Calculated properties

HSE06 on r2SCAN geometries predicts that an O atom (bonded to 1 In and 3 Zn; 2.66 Å from the defect) at interstitial H (charge +1; as a hydroxyl; nearest metals Zn at 2.3 Å, Zn at 2.4 Å, Zn at 2.5 Å, Zn at 2.6 Å and Zn at 2.7 Å) in amorphous In-Zn oxide (In:Zn = 1:3) (remark: such values missed their lab check; a learned potential made the glass) has a ¹⁷O NMR quadrupolar coupling parameter C_Q of -1.53 MHz.
LAK on r2SCAN geometries gives an O atom (bonded to 1 In, 1 Ga and 2 Zn; 2.88 Å from the defect) at an O vacancy (charge +2; the missing O was bonded to 1 In, 1 Ga and 1 Zn; nearest metals In at 2.5 Å, Zn at 2.7 Å, Ga at 2.8 Å, Zn at 3.0 Å and In at 3.1 Å) in low-density amorphous structure of InGaZnO4 at 5.24 grams per cubic centimetre (remark: such values missed their lab check; a learned potential made the glass) a ¹⁷O NMR quadrupolar coupling parameter C_Q of -3.67 MHz.
r²SCAN gives an O atom (bonded to 4 In at 2.09 to 2.23 Å) in a-InGaZnO (In:Ga:Zn = 2:1:1) (undefected host, quenched structure no. 5) (remark: such values missed their lab check; a learned potential made the glass) a ¹⁷O NMR quadrupolar coupling parameter C_Q of 2.17 MHz and an EFG asymmetry parameter η of 0.31.
r²SCAN predicts that an O atom (bonded to 3 In; 3.68 Å from the defect) at an O vacancy (charge 0; the missing O was bonded to 3 In; nearest metals In at 2.0 Å, In at 2.1 Å, In at 2.3 Å, In at 2.9 Å and Zn at 3.2 Å) in a-InGaZnO (In:Ga:Zn = 10:1:1) (remark: such values missed their lab check; a learned potential made the glass; it may ionize in a larger cell) has a ¹⁷O NMR quadrupolar coupling parameter C_Q of 3.81 MHz and an EFG asymmetry parameter η of 0.16.
HSE06 on r2SCAN geometries predicts that an O atom (bonded to 2 In and 1 Zn at 1.92 to 2.11 Å) in a-InGaZnO (In:Ga:Zn = 3:1:2) (undefected host, quenched structure no. 5) (remark: such values missed their lab check; a learned potential made the glass) has a ¹⁷O NMR quadrupolar coupling parameter C_Q of 5.68 MHz.
LAK on r2SCAN geometries gives an O atom (bonded to 3 In and 1 Zn at 1.88 to 2.45 Å) in a-InGaZnO (In:Ga:Zn = 4:2:3) (undefected host, quenched structure no. 4) (remark: such values missed their lab check; a learned potential made the glass; the sign means little, as η is near 1) a ¹⁷O NMR quadrupolar coupling parameter C_Q of -3.09 MHz.
LAK on r2SCAN geometries predicts that an O atom (bonded to 2 In and 1 Ga; 3.47 Å from the defect) at interstitial H (charge +1; as a hydroxyl; nearest metals Ga at 2.4 Å, Ga at 2.5 Å, Ga at 2.5 Å, Ga at 2.7 Å and In at 3.2 Å) in a-InGaZnO (In:Ga:Zn = 1:3:2) (remark: such values missed their lab check; a learned potential made the glass) has a ¹⁷O NMR quadrupolar coupling parameter C_Q of 3.81 MHz.
LAK on r2SCAN geometries predicts that an O atom (bonded to 2 Ga and 1 Zn at 1.87 to 2.01 Å) in a-InGaZnO (In:Ga:Zn = 1:2:1) (undefected host, quenched structure no. 1) (remark: such values missed their lab check; a learned potential made the glass) has a ¹⁷O NMR quadrupolar coupling parameter C_Q of 3.99 MHz.